DFT results

With r2SCAN on r2SCAN+rVV10 geometries, we obtain for a surface O atom (bonded to Zn and 2 Ga, and to Zr of the adsorbate; 0.5 Å below the adsorbate-free surface's top heavy atom) beside the adsorbed product of the step O-H* + O-Zr(C5H5)(NMe2)2* → (O)2Zr(C5H5)(NMe2)* + HNMe2 (earlier: ZrCp(NMe2)3 binds at O-H and loses NMe2 as HNMe2) on amorphous InGaZnO4 with 6.9 OH groups/nm² (adsorbed at an areal density of 0.86/nm²) (remark: one small patch, and a learned potential made the glass; the surface is metastable, as it has a lower form; the product may have lower forms) a Bader charge of O (ground state) of -1.32 e and a Bader charge of O (with the core hole, counting its charge) of -0.82 e.

Calculations on the CH3OH* → CH3* + OH* elementary step on ruthenium (0001) with 2.5 acac ligands per square nanometre (1.59 nm² cell, acac: acetylacetonate) with harmonic transition-state theory on optB88-vdW//rev-vdW-DF2 (remark: the same calculation in rev-vdW-DF2 missed its lab check on clean surfaces' barriers; the barrier may be too high, as the path starts above the reactants' lowest state; the barrier may be too low, as DFT didn't follow the whole path) yield a log10 of the forward rate constant in s⁻¹ (200 °C) of -0.8, a log10 of the forward rate constant in s⁻¹ (300 °C) of 1.8, a log10 of the forward rate constant in s⁻¹ (400 °C) of 3.7, a log10 of the backward rate constant in s⁻¹ (300 °C, per site at unit coverages) of -6.9 and a log10 of the reaction probability per collision from the gas (300 °C, if the layer doesn't block it) of -7.9.

Calculations on a shorted capacitor of wurtzite Al0.75Y0.25N (0001) between C-ended TaC(111) electrodes (8 cation planes thick, ordered alloy with zigzag chains of the rarer cation, rock-salt TaC strained to fit the film, abrupt single-domain model, planes counted from the interface that the polarization points away from) with r2SCAN+rVV10 (remark: not checked against measurements; the electrode is strained by up to 6.2%) yield a mean cation Bader charge in cation plane 1 of 2.26 e, a mean cation Bader charge in cation plane 2 of 2.27 e, a mean cation Bader charge in cation plane 3 of 2.28 e, a mean cation Bader charge in cation plane 4 of 2.28 e, a mean cation Bader charge in cation plane 5 of 2.28 e and a mean cation Bader charge in cation plane 6 of 2.28 e.

With PBEsol on r2SCAN geometries, we obtain for an excess Ta atom dissolved in fluorosilicate glass (SiOF) at 7% F (averaged over cells with only the lowest-energy site of each counted) (remark: not checked against measurements; the glass is a bond-switching model) a transition level above valence band (+3/+1) of 1.22 eV and a transition level above valence band (+1/0) of 3.15 eV.

Calculations on Ni [Fm-3m] (pure shear stress on the (110) plane in the [001] direction) with DFT-PBEsol (remark: past the first instability in PBEsol) yield a volume change (at 17.5% shear strain) of 2.6 %, a volume change (at 21% shear strain) of 3.7 %, a volume change (at 24.5% shear strain) of 5.0 %, a volume change (at 28% shear strain) of 6.4 %, a volume change (at 30% shear strain) of 7.2 % and a volume change (at 31.5% shear strain) of 7.7 %.

With DFT-PBEsol, we obtain for the band of the bend of NH bonded to two Si (2 modes per cell) at the reacting site before the step N-H* + SiHCl3 → N-SiHCl2* + HCl on β-Si3N4(0001) with 6.0 NH2/nm² and 6.0 NH/nm² (in-plane cell area of 1.5 nm²) (remark: such values missed their lab check in r2SCAN+rVV10) a harmonic wavenumber (intensity-weighted mean) of 1183 cm-1.

With DFT (r2SCAN), we obtain for P on B's site at the B core of the 30° Shockley partial in BP [F-43m] (Burgers vector 1/6⟨112⟩, line along ⟨110⟩, glide plane (111), core structure: glide set, with its core atoms paired along the line, one defect per 12.8 Å of line) (remark: not checked against measurements; includes the potential of a charged line, which depends on the cell) a transition level above the bulk valence band (+2/+1, at the core) of 0.86 eV.

With HSE06 on r2SCAN+rVV10 geometries, we obtain for monolayer PtSe2 on a polar monolayer of α-In2Se3-type In2Te3 (2×2 on √3×√3 cells, rotated by 30°, the polar layer strained to fit, the polar layer's dipole towards PtSe2, which lies on its fourfold side) (remark: not checked against measurements) a theoretical band gap of 0.75 eV.

With RPBE ΔSCF on r2SCAN+rVV10 geometries, we obtain for a surface W atom (bonded to 10 W, and to 2 C of the adsorbate; 0.1 Å above the adsorbate-free surface's top heavy atom; one of 2 alike) beside intact adsorbed Pt(MeCp)Me3 on W(110) (clean surface) (adsorbed at an areal density of 0.88/nm²) (remark: its lab check passed, but had no case like this; partly dissociated, with a bond stretched by over 18%; at best metastable, as a reacted form is lower) a core-level W 4f7/2 binding energy (from the Fermi level, calibrated to one measured line) of 31.17 eV and a core-level W 4f7/2 binding-energy shift (relative to the substrate's own line) of -0.22 eV.

Calculations on diffusion of the pair of substitutional Cl and a vacancy on Si sites along the (101) twin boundary in C54 TiSi2 (with a the shortest axis and c the longest) with DFT-PBEsol (remark: not checked against measurements) yield a migration barrier (along [010]) of 2.40 eV, a migration barrier (along [-101]) of 2.42 eV, a migration barrier in the easiest direction minus the bulk's of 1.20 eV and a migration barrier in the easiest direction minus the bulk's, plus the segregation energy of -0.13 eV.

Calculations on single Sc atom on suspended h-BN monolayer with a tetravacancy centred on one N whose 6 edge atoms are each terminated by one H with r2SCAN+rVV10 (remark: not checked against measurements; a trap on the path costs more to leave) yield a barrier to pass through the sheet from where it lands of 0.75 eV.

Calculations on Cu substituting Si at the coincidence heterointerface of B20-structure CoSi(001) with O-terminated α-quartz SiO2(0001) (area per solute 1.54 nm², supercell with 8:7 surface cells, rotation angle 0°, in-plane strains in SiO2 of 2.9% and 1.8%) with DFT (r2SCAN) (remark: not checked against measurements; an idealized interface, with no sites tried inside the SiO2; the partner has distorted; r2SCAN probably overstates its magnetism; the host has moments that may be an artifact; the interface was relaxed in a higher electronic state) yield a segregation energy from a substitutional site in bulk CoSi (negative if bound) (most stable site) of -0.96 eV.

Calculations on a substitutional manganese impurity at the titanium site in tetragonal SrTiO3 (total spin moment of 4 μB in the -1 charge state and 5 μB in the -2 charge state) with DD-r2SCAN + one-dimensional multiphonon theory with HSE06 coupling (remark: depends on the cell's size; may include a distortion of the host itself; from an extrapolated curve; other routes probably dominate; such values missed their lab check badly, and real capture can be far faster) yield a direct multiphonon capture cross-section at 300 K (hole capture at charge -2) of 3.7e-21 cm².

Calculations on the transition state for the gas-phase protolysis reaction Sn(CH3)2F2 + HF → Sn(CH3)F3 + CH4 (along the singlet reaction coordinate) with ωB97X-D3(BJ) yield a H-C distance (forming bond) of 1.35 Å and a H-C Mayer bond order (forming bond) of 0.48.

Calculations on the gas-phase dissociation MnCp(CO)(PH3)⁻ → Mn(CO)(PH3) + Cp⁻ with ωB97M-V//ωB97X-D3(BJ) (remark: not checked against measurements) yield a dissociation energy at 0 K of 2.55 eV.

With r2SCAN+rVV10, we obtain for the etch step (*P)2(*PBr)InBr → the surface without it + InBr(g) (InBr leaving; once the site has reacted with 1 Br2) on adsorbate-free InP(110) (surface area of 1.47 nm² per cell) (remark: not checked against measurements; a lower path may exist; a spin crossing wasn't calculated) an activation barrier of 2.52 eV and an overall barrier (largest rise from any state to a later one, desorption included) of 2.83 eV.